Task: estimate the HSE06 result for the neutral point defect V_Mg (next to 7 Cu, 1 Ir and 6 Mg) in Mg3IrCu2 (No. 164) (48-atom cell, from the pure elements) (remark: doubtful: it includes the strain energy of another functional's geometry).
Answer: formation energy 1.21 eV